First-principles data

crystal & symmetry & case & functional & remark & result \\
\hline
HfTaAu & P4/nmm, #129 & (100) surface, t$_{film}$ = 5.1 Å & optB88-vdW & - & mean density of states in a window of roughly ±0.2 eV centred on E$_F$ 1.079 states/eV per atom \\
Sn$_4$S$_3$Se$_4$Te & Pm, #6 & neutral S vacancy (site 1 of 3), supercell size: 24 atoms & HSE06+D3(BJ) & - & theoretical maximum bandgap in the neighbourhood of the Fermi energy 0.224 eV; theoretical gap between the highest occupied and lowest unoccupied levels 0.224 eV \\
InGa$_2$AlSe$_6$ & C2/c, #15 & - & DFT (r2SCAN) & - & theoretical E$_g$ 0.68 eV \\
In$_2$AlTe$_4$ & I$\bar{4}$2m, #121 & neutral Te vacancy, supercell size: 28 atoms, reference: pure elements & PET-OMat-S (machine-learned potential) & - & energy of formation 1.06 eV \\
LiO & P4$_2$/mnm, #136 & neutral Li vacancy, 32-site supercell, μ_Li at the Li-rich limit & hybrid DFT (HSE06) & doubtful: it includes the strain energy of another functional's geometry & energy of formation 4.02 eV \\
In3GaSb4 & Fmm2 & - & SevenNet-l3i5+D3(BJ) (machine-learned potential) & - & V/N 33.3 Å3/atom \\
SrMg$_8$Zn$_4$ & C2/m, #12 & neutral Zn-on-Mg antisite defect (12-fold site), supercell size: 26 atoms & r2SCAN+D3(BJ) & doubtful & mean density of states in a window of roughly ±0.4 eV centred on E$_F$ 0.347 states/eV per atom \\
Sr$_2$IrZn & R3m, #160 & (11$\bar{2}$0) surface, t$_{film}$ = 6.5 Å & vdW-DF & - & electron work function 2.01 eV \\